{"formula": "Si (silicon)", "sg": "#227", "case": "(111) cleavage with Al replacing Si atoms at the fracture plane, 1.95 Al per nm² or 1 per 4 primitive cells of the plane, neutral cell, cut between atomic planes 2.36 Å apart", "xc": "DFT-r2SCAN", "traction (at a rigid opening of 2.2 Å) [GPa]": 2.61}
{"formula": "α-cristobalite SiO2(101) slab bearing 4.9 single silanols (≡Si-OH) per square nanometer of surface", "case": "band of the bend of CH bonded to two C and Ru (mixed with the skeletal bend at CH bonded to two C and Ru; the 5th highest in wavenumber of 5 such; 6 modes per cell) at the reacting site after the step O-H* + Ru(EtCp)(dmpd) → O-Ru(EtCp)* + Hdmpd (dmpd = 2,4-dimethylpentadienyl), 1.6 nm² cell", "xc": "r2SCAN+rVV10", "remark": "not checked against measurements; the product may have lower forms", "infrared intensity (per cell, field normal to the surface) [km/mol]": 65}